{"compound": "Al₁₁Cu₆GaIr₆", "space_group": "#1", "system": "middle impurity pair", "method": "HISS", "remark": "doubtful: it includes the strain energy of another functional's geometry", "interaction energy of the pair (negative for attraction) [eV]": -0.168}
{"compound": "Au₄InSb₃", "space_group": "#8", "method": "PET-OMat-S (machine-learned potential)", "energy of formation [eV/atom]": -0.09}
{"compound": "C₂N₂Ti₃V", "space_group": "#8", "system": "neutral point defect Va_{N} (next to 5 Ti and 1 V), cell size N_atoms = 32", "method": "TM", "density of states within about 0.4 eV of the Fermi level [states/eV per atom]": 0.412}
{"compound": "BrHHfSe", "system": "neutral point defect Va_{Se} in a sheet, cell size N_atoms = 36", "method": "r²SCAN", "remark": "doubtful", "ionization energy [eV]": 5.24}